Task: estimate the HSE06 hybrid DFT result for Pt₁₀PbGe in P-1.
Answer: calculated bandgap energy 0.00 eV

Task: estimate the HSE06 hybrid DFT result for YSc₂In₂N₅ in R-3m (biaxially strained by -1.5% in the (0001) plane).
Answer: calculated bandgap energy 2.33 eV

Task: estimate the HSE06 hybrid DFT result for AgAl₃ in C2/c (with the lattice vectors of CuAl₃).
Answer: calculated bandgap energy 0.00 eV

Q: What does rSCAN give for Cd₃ZnSe₃Te in Cm (4.5 GPa)?
A: The calculated bandgap energy is 1.03 eV.

Task: estimate the r2SCAN meta-GGA result for LaPdIn3 in I4mm.
Answer: calculated bandgap energy 0.00 eV

Q: What does HSE06 hybrid DFT give for Mo3W in Pm-3n?
A: The calculated bandgap energy is 0.00 eV.

Q: What does DD-r2SCANH give for Hf₂ZrSSe₅ in Cm (biaxially strained by -1% in the (001) plane)?
A: The calculated bandgap energy is 1.18 eV.

Q: What does PBE0+SOC give for RbVN₂ in I-42d?
A: The calculated bandgap energy is 2.01 eV.